r2SCAN+rVV10 gives a free-standing (-111) film of 6 cation layers cut from monoclinic (P21/c) ZrO2 (bare, doped with 1 Be for Zr and 1 O vacancy per 44 Å² cell, dopants in the outermost cation layer) (remark: not checked against measurements) a site-averaged beryllium effective coordination number of 3.0, a mean distance from Be to its bonded neighbours of 1.575 Å, an average Bader charge of Be of 1.73 e, a distance from the O vacancy to the nearest Be atom of 2.60 Å and a mean change in the vectors of bonds distant from the dopant sites of 0.01 Å.